First-principles data

r2SCAN meta-GGA predicts that Ir-193 Moessbauer spectrometry of Ir2RhFe2Y2B4 (space group Fmmm) has an Ir Mössbauer isomer shift with respect to iridium metal of 1.14 mm/s. r2SCAN meta-GGA predicts that Ir-193 Moessbauer spectrometry of ZnIrCa6 (space group Amm2) has an Ir Mössbauer isomer shift with respect to iridium metal of 2.13 mm/s. r2SCAN meta-GGA gives Ir-193 Moessbauer spectrometry of IrAcH4 (space group C2/c) an Ir Mössbauer isomer shift with respect to iridium metal of 1.04 mm/s. r2SCAN meta-GGA gives Ir-193 Moessbauer spectrometry of Ga2IrLa6 (space group Amm2) an Ir Mössbauer isomer shift with respect to iridium metal of 2.13 mm/s. r2SCAN+rVV10 gives Ir-193 Moessbauer spectrometry of IrLaI (space group P-3m1) an Ir Mössbauer isomer shift with respect to iridium metal of 2.25 mm/s. r2SCAN meta-GGA gives Ir-193 Moessbauer spectrometry of IrV6As (space group Pm-3) an Ir Mössbauer isomer shift with respect to iridium metal of 2.35 mm/s and a ΔE_Q(Ir) of 0.00 mm/s. r2SCAN meta-GGA gives Ir-193 Moessbauer spectrometry of IrLaSi2 (space group Cmcm) an Ir Mössbauer isomer shift with respect to iridium metal of 0.95 mm/s. r2SCAN meta-GGA gives Ir-193 Moessbauer spectrometry of Ir2RhTa (space group P4/mmm) an Ir Mössbauer isomer shift with respect to iridium metal of 0.68 mm/s. r2SCAN meta-GGA gives Ir-193 Moessbauer spectrometry of Zn4Ir2Sr3 (space group C2/m) an Ir Mössbauer isomer shift with respect to iridium metal of 0.99 mm/s. r2SCAN meta-GGA gives the 193Ir Mössbauer spectrum of Ca3Ir3Si8 (space group F-43m) an Ir Mössbauer isomer shift with respect to iridium metal of 0.35 mm/s. r2SCAN meta-GGA gives Ir-193 Moessbauer spectrometry of Ir2CuTe4 (space group Fd-3m) an Ir Mössbauer isomer shift with respect to iridium metal of -0.40 mm/s. r2SCAN meta-GGA gives Ir-193 Moessbauer spectrometry of Ir3CeB2 (space group P6/mmm) an Ir Mössbauer isomer shift with respect to iridium metal of 0.05 mm/s. r2SCAN meta-GGA predicts that Ir-193 Moessbauer spectrometry of IrRh3Fe (space group P21/m) has an Ir Mössbauer isomer shift with respect to iridium metal of 0.69 mm/s. r2SCAN meta-GGA gives Ir-193 Moessbauer spectrometry of IrFe (space group I41/amd) an Ir Mössbauer isomer shift with respect to iridium metal of 0.69 mm/s. r2SCAN meta-GGA predicts that Ir-193 Moessbauer spectrometry of Al3Cu2IrHf3 (space group P-62m) has an Ir Mössbauer isomer shift with respect to iridium metal of 1.38 mm/s. r2SCAN meta-GGA gives Ir-193 Moessbauer spectrometry of IrBiYO6 (space group P-31c) an Ir Mössbauer isomer shift with respect to iridium metal of 0.62 mm/s. r2SCAN meta-GGA predicts that Ir-193 Moessbauer spectrometry of IrGe (space group P63/mmc) has an Ir Mössbauer isomer shift with respect to iridium metal of -0.14 mm/s. r2SCAN meta-GGA gives the 193Ir Mössbauer spectrum of Ba6IrGa (space group Pm) an Ir Mössbauer isomer shift with respect to iridium metal of 1.70 mm/s. r2SCAN meta-GGA predicts that the 193Ir Mössbauer spectrum of Fe2IrZn (space group P4/mmm) has an Ir Mössbauer isomer shift with respect to iridium metal of 0.13 mm/s. r2SCAN meta-GGA gives Ir-193 Moessbauer spectrometry of Al4IrGe (space group I41/amd) an Ir Mössbauer isomer shift with respect to iridium metal of 1.20 mm/s. r2SCAN meta-GGA predicts that Ir-193 Moessbauer spectrometry of Ga2Ir2Y (space group I4/mmm) has an Ir Mössbauer isomer shift with respect to iridium metal of 1.25 mm/s. r2SCAN meta-GGA gives Ir-193 Moessbauer spectrometry of Ir2RhRuLa8 (space group P2/m) an Ir Mössbauer isomer shift with respect to iridium metal of 3.66 mm/s. r2SCAN meta-GGA gives Ir-193 Moessbauer spectrometry of IrCoMn6 (space group Amm2) an Ir Mössbauer isomer shift with respect to iridium metal of 1.03 mm/s. r2SCAN meta-GGA predicts that Ir-193 Moessbauer spectrometry of IrLiFr3O4 (space group C2/c) has an Ir Mössbauer isomer shift with respect to iridium metal of 1.75 mm/s.